Within HSE06 (partly with r2SCAN force constants) + T-matrix and Boltzmann transport, a Ta substitutional on Ga (Ta_Ga) in cubic GaAs (charge +1, 1 unpaired electron, no free-carrier scattering, 1e20 defects/cm³) (remark: the same calculation in r2SCAN missed its lab check on dopants that give free carriers; the defect's scattering is probably a little low; leaves out scattering by the defect's spin or reorientation; from a small supercell, whose images affect the defect strongly; rough, as its distortion may be an artifact of one k-point; the force constants are rough) is found to have a lattice thermal conductivity κL at 200 K of 30.1 W/m-K, a lattice thermal conductivity κL at 400 K of 18.0 W/m-K and a lattice thermal conductivity κL at 600 K of 13.0 W/m-K.

Within rev-vdW-DF2, an ordered monolayer of the amine C18H39N (R-NH2 → RNH2*, R = octadecyl) on bare CoSi2(111), ending in a Si-Co-Si trilayer (3.28 molecules per nm², 2 per cell) (remark: this kind of calculation missed its lab check) is found to have a height of the monolayer's topmost atom above that of the uncoated surface, excluding hydrogen atoms of 15.2 Å.

Within hybrid DFT (HSE06), defect complex of Si_Hf and H near the interface of amorphous HfO2 on amorphous InGaZnO4 (2.6 Å into the amorphous HfO2 from interface 1) (remark: one site in one model; its depth differs with its charge; not checked against measurements) is found to have an Eb (positive if bound) vs. interstitial H 5.6 Å into amorphous HfO2, EF at the conduction band minimum of amorphous InGaZnO4 of 0.55 eV.

Within HSE06 on r2SCAN geometries, α-Ga2O3 (R-3c) with Sn on 3.12% of the Ga sites (1.3×10²¹ cm⁻³) (periodic array of neutral dopants, at the undoped r2SCAN lattice, no spin-orbit coupling) (remark: this method missed its lab check) is found to have an optical effective mass for the same electron doping modeled by a rigid Fermi-level shift in the undoped host of 0.422 m_0 and an unscreened Drude plasma frequency of the pure host with equivalent rigid-band electron doping of 2.06 eV.

Within HSE06//r2SCAN+rVV10, the reaction H2O(g) → O(surface) + H2(g) on initially unpassivated 4H-SiC(11-20) with 22.4 nm⁻² adsorbed O (1.07 nm² cell) (remark: r2SCAN+rVV10 missed its lab check on metals; a lower structure may exist; a rebuilt layer, which a real surface needn't reach) is found to have a mean reaction energy between zero coverage and this coverage of -0.85 eV.

Vacancy-mediated Zn diffusion in trigonal V2N [P-31m] (on V's site, paired with a vacancy of V, rich limits set by the pure elements or spontaneous vacancies, ignoring other compounds) was studied in DFT (r2SCAN) (remark: this method missed its lab check; a structure wasn't relaxed in its final electronic state; diffusion in real samples may be far faster), where its V-rich activation energy for diffusion via equilibrium vacancies equals 5.22 eV and its N-rich activation energy for diffusion via equilibrium vacancies equals 3.58 eV.

Within one-shot HSE06 on r2SCAN+rVV10 orbitals and geometries, a free-standing (001) film of 6 cation layers cut from monoclinic (P21/c) ZrO2 (2×1 cell, bare, doped with 1 Mg for Zr and 1 O vacancy per 54 Å² cell, dopants in the outermost cation layer) (remark: not checked against measurements) is found to have a Mg solution energy with rocksalt MgO as source and monoclinic ZrO2 as sink of 0.094 eV per Mg.

An O atom (bonded to 1 In, 2 Ga and 1 Zn at 1.87 to 2.25 Å) in non-crystalline In–Ga–Zn oxide with [In]:[Ga]:[Zn] = 1:2:1 (defect-free, quenched sample 6) was studied in DFT (r2SCAN) (remark: such values missed their lab check; a learned potential made the glass), where its oxygen-17 quadrupolar coupling C_Q equals 1.64 MHz and its EFG asymmetry parameter η equals 0.89.

Within PBEsol ΔSCF on r2SCAN+rVV10 geometries, a Cl atom (in ClGa; bonded to Ga) of reacted GaCl3 (split into ClGa (on Co) and 2 × Cl (on Co)) on adsorbate-free Co(0001) (coverage 1.19 per nm²) (remark: its lab check passed, but had no case like this; other products may be lower; a charge-transfer final state, so the main line may lie higher) is found to have a Cl 2p3/2 core-level binding energy relative to EF (calibrated against one experimental peak) of 198.44 eV.

One impact of a neutral 35 eV Ar atom on NH2- and NH-containing a-Si3N4 in a rearranged atomic configuration (incident along the normal, aimed at a point 0.1 Å from the highest Si atom, on a line that passes 0.60 Å from H 0.7 Å above the top and 0.66 Å from N at the top, slab at 0 K, at the moment of the greatest force on the projectile) was studied in r2SCAN+rVV10 on r2SCAN geometries (remark: not checked against measurements; one trajectory, not a mean; a learned potential made the glass), where its potential energy relative to the slab at rest and the projectile at infinity equals 9.96 eV.

Sn-doped GaSb (F-43m, 2.7×10²⁰ cm⁻³, 1.56% of Ga sites substituted) (periodic array of neutral dopants, at the undoped r2SCAN+rVV10 lattice, no spin-orbit coupling) was studied in DFT (r2SCAN) (remark: the same calculation in HSE06 missed its lab check), where its ΔEBM (pristine host, rigid-band model, equal electron density) equals 0.456 eV, its optical effective mass for the same electron doping modeled by a rigid Fermi-level shift in the undoped host equals 0.153 m_0 and its unscreened Drude plasma frequency of the pure host with equivalent rigid-band electron doping equals 1.58 eV.

Al0.75Sc0.25N in the sodium chloride structure with Ca occupying 4.17% of the cation positions and O occupying 4.17% of the anion positions (stress-free, one quasi-random Al34Sc12Ca2N46O2 cell) was studied in r2SCAN+rVV10, where its ECN(O) equals 5.0, its average bond length lav of O equals 2.113 Å, its ECN(N) equals 5.8 and its average bond length lav of N equals 2.085 Å.